DFT results

According to r2SCAN+rVV10 with HSE06 band edges, P4/mmm TiAl(110) on F-43m ZnS(110) (remark: this method failed a lab check: a barrier's change between two metals on one substrate) has an electron barrier of 1.14 eV and a hole barrier of 2.26 eV. According to r2SCAN+rVV10 with HSE06 band edges, F$\bar{4}$3m BeS(110) on Pca2$_{1}$ ZrO$_{2}$(100) has a valence offset (film less substrate) of 1.86 eV and a conduction offset (film less substrate) of 0.437 eV. According to DFT-r2SCAN, the Ca/BP(001) interface has an interface energy of -1.41 J/m². According to r2SCAN+rVV10, the I$\bar{4}$2d CuInSe$_{2}$(110)/P$\bar{4}$m2 AlInAs$_{2}$(100) [zincblende (110)] interface has a work of separation of 1.44 J/m², a shortest distance across of 2.36 Å and an interface dipole of -0.0340 eV. At the r2SCAN+rVV10 with HSE06 band edges level, Fm$\bar{3}$m SrTe(100) on Pm$\bar{3}$m BaZrO$_{3}$(100) shows a valence offset (film less substrate) of 2.84 eV and a conduction offset (film less substrate) of 0.355 eV. According to r2SCAN+rVV10, the Fm$\bar{3}$m SrTe(100)/P2$_{1}$/c ZrO$_{2}$(11$\bar{1}$) interface has a work of separation of 0.611 J/m², a shortest distance across of 2.44 Å and an interface dipole of -0.273 eV. According to r2SCAN+rVV10, the Fm$\bar{3}$m LaSb(100)/Cmcm ZrSi$_{2}$(010) interface has a work of separation of 1.46 J/m², a shortest distance across of 2.92 Å and a contact potential of -0.385 eV. According to an estimate of the branch point (r2SCAN), orthorhombic InAlN$_{2}$ in Pna2$_{1}$ has a height of the branch point above the valence-band top of 2.09 eV. At the r2SCAN+rVV10 level, the Fm$\bar{3}$m Au(100)/Pm$\bar{3}$m BaZrO$_{3}$(100) interface shows a shortest distance across of 2.55 Å and an interface dipole of 1.50 eV. At the r2SCAN+rVV10 with HSE06 band edges level, a Cmcm CaTi$_{2}$O$_{4}$(010)/P6$_{3}$/mmc K$_{3}$Sb(0001) Schottky contact (remark: this method failed a lab check: a barrier's change between two metals on one substrate) shows an electron barrier of -0.403 eV and a hole barrier of 1.27 eV. According to r2SCAN+rVV10, the Pm$\bar{3}$m KTaO$_{3}$(110)/Imma SiB$_{3}$(110) interface has a work of separation of 1.75 J/m², a shortest distance across of 1.43 Å and an interface dipole of -0.796 eV. According to r2SCAN+rVV10, P-3m1 Ba5Ta4O15(0001) on P41212 SiO2(101) has a work of separation of 0.397 J/m², a shortest distance across of 2.55 Å and an interface dipole of -2.25 eV. At the r2SCAN+rVV10 with HSE06 band edges level, the graphite–single-layer MoSSe (Se side down) interface (remark: this method failed a lab check: a barrier's change between two contacts, against spectra) shows an electron barrier of 0.890 eV and a hole barrier of 1.06 eV. According to r2SCAN+rVV10, the Pm$\bar{3}$m VTc(110)/P4$_{2}$/mnm GeO$_{2}$(100) interface (remark: this method failed a lab check: work of separation) has a work of separation of 4.15 J/m². According to r2SCAN+rVV10 with HSE06 band edges, R-3m CdCl2(0001) on R-3m Sb2Te2Se(0001) has a valence offset (film less substrate) of -4.08 eV and a conduction offset (film less substrate) of 0.572 eV. At the r2SCAN+rVV10 with HSE06 band edges level, Fm$\bar{3}$m PbS(110) on I$\bar{4}$2d ZnSnAs$_{2}$(110), lattice match 2 shows a valence offset (film less substrate) of -0.172 eV and a conduction offset (film less substrate) of -0.372 eV. According to DFT-r2SCAN, tetragonal Ta$_{4}$NiP in P4/nbm has a magnetic moment of 0.0 μB/atom. At the DFT-r2SCAN level, LuB3 in Pbam shows a magnetic moment of 0.0 μB/atom. According to r2SCAN+rVV10, Pm-3m TiIr3(100) on Imma Zn2SnO4(001) [spinel (100)] (remark: this method failed a lab check: work of separation) has a work of separation of 2.54 J/m². At the HSE06 with r2SCAN's spin-orbit shift level, the HfS$_{2}$/BiOI vdW heterojunction shows a calculated lower sheet's gap of 2.01 eV and a calculated upper sheet's gap of 2.01 eV. According to r2SCAN+rVV10, the Fm$\bar{3}$m MgO(100)/P4/nmm LaOF(001) interface has a work of separation of 0.785 J/m², a shortest distance across of 2.03 Å and an interface dipole of -0.592 eV. At the r2SCAN+rVV10 with HSE06 band edges level, Cmcm TiSi2(001) on F-43m BAs(100), fit 2 (remark: this method failed a lab check: a barrier's change between two metals on one substrate) shows an electron barrier of 1.30 eV and a hole barrier of 0.453 eV. At the r2SCAN+rVV10 with HSE06 band edges level, Fm-3m SrO(100) on Fd-3m MgIn2S4(100), fit 2 shows a valence offset (film less substrate) of 1.37 eV and a conduction offset (film less substrate) of 3.41 eV. According to r2SCAN+rVV10 with HSE06 band edges, Fd$\bar{3}$m Si(100) on P3$_{1}$21 Te(10$\bar{1}$0) has a valence offset (film less substrate) of -0.814 eV and a conduction offset (film less substrate) of -0.110 eV. At the r2SCAN+rVV10 with HSE06 band edges level, P2$_{1}$/c TaON(111) on P2$_{1}$/c ZrO$_{2}$(111), lattice match 2 shows a valence offset (film less substrate) of 1.15 eV and a conduction offset (film less substrate) of -0.971 eV. At the r2SCAN+rVV10 level, the P6$_{3}$/mmc Be(10$\bar{1}$0)/F$\bar{4}$3m ZnS(110) interface (remark: this method failed a lab check: work of separation) shows a work of separation of 0.926 J/m². At the r2SCAN+rVV10 level, tetragonal Ti$_{2}$Si in I4/mcm (partner: Cu(111), face: (0 0 1)) shows a work of adhesion to Cu(111) by r2SCAN+rVV10 of 3.77 J/m² and a wetting ratio with Cu(111) by r2SCAN+rVV10 of 1.01. At the r2SCAN+rVV10 with HSE06 band edges level, Fm$\bar{3}$m CaS(100) on P6$_{3}$/mmc CuAlO$_{2}$(10$\bar{1}$0) shows a valence offset (film less substrate) of 0.800 eV and a conduction offset (film less substrate) of 0.692 eV. At the HSE06 + spin-orbit coupling level, In0.375Ga0.625N/In0.375Al0.625N on In0.375Ga0.625N(0001) shows a calculated first layer's gap of 1.87 eV and a calculated second layer's gap of 2.79 eV. At the r2SCAN+rVV10 with HSE06 band edges level, P63/mmc WSe2(0001) on P-3m1 La2O3(0001) shows a valence offset (film less substrate) of 1.09 eV and a conduction offset (film less substrate) of -2.77 eV. At the r2SCAN+rVV10 level, the I4$_{1}$/amd Mo$_{2}$N(001)/P$\bar{3}$m1 BaMg$_{2}$P$_{2}$(10$\bar{1}$1) interface shows a shortest distance across of 2.10 Å and an interface dipole of 1.21 eV. At the DFT-r2SCAN level, tetragonal InZrTe in P4/nmm shows a magnetic moment of 0.0 μB/atom.